| formula | space group | theory | result |
|---|---|---|---|
| Ba1 Sb2 Sn2 | Pnma, no. 62 | r2SCAN+rVV10 | shear modulus 20 GPa; tensile modulus 51 GPa |
| TiVO4 | P21 | r2SCAN+U | formation energy per atom -2.9 eV/atom |